Calculated properties

When ordered Mg0.8Cd0.2Se (space group P3m1, No. 156) is calculated with DFT-HSE06, the calculated band-gap energy is 2.62 eV.
When LaTa3O6 (space group P6322) is calculated with DFT-HSE06, the calculated band-gap energy is 2.11 eV.
When Zn2W3O8 (space group P2_13, No. 198) is calculated with r2SCAN+U, the calculated band-gap energy is 2.16 eV.
When HgS (space group C2/c, No. 15) is calculated with DFT-HSE06, the calculated band-gap energy is 2.29 eV. In experiments on HgS (hexagonal, P3121), the band gap is 2.0 eV (300 K).